{"compound": "dissociation step *Ru(CO)5 → *Ru(CO)4 + *CO on H/Ru(0001) with 10.1 H atoms per nm² already on the surface", "system": "1.59 nm² surface supercell", "method": "rev-vdW-DF2", "remark": "the search may have missed a lower arrangement of the layer", "length of the breaking Ru-O bond in the transition state [Å]": 2.88, "imaginary frequency of the transition state (magnitude, rigid slab) [1/cm]": 92, "q_ads(TS), net Bader charge [e]": -0.92}